First-principles data

* Li2 Si1 Te4 Zn1 in I-42m, #121: r2SCAN+rVV10 cell volume per atom 28.4 Å3/atom